Simulation summary

r2SCAN on HSE06 geometries gives the Ca-F pair (Ca_Ga–F_N) in gallium nitride GaN (charge 0, spin 1/2, about C1 symmetry, nucleus: Ga with 3 N at 1.96 Å, with the most spin) (remark: this charge is never the stable one) an e²qQ/h for ⁶⁹Ga of 22.8 MHz and an atomic spin population (Voronoi partitioning) of 0.403 electrons.
PBEsol on HSE06 geometries gives Be on Ga's site next to In on Ga's site in β-Ga2O3 in C2/m (charge 0, spin 1/2, on the Ga site with 4 O at a mean 1.84 Å and the Ga site with 6 O at a mean 2.00 Å, about C1 symmetry, nucleus: Ga with 6 O at 1.91 to 2.10 Å, 2.1 Å from the atom with the most spin) an e²qQ/h for ⁶⁹Ga of 14.1 MHz and an atomic spin population (Voronoi partitioning) of -0.005 electrons.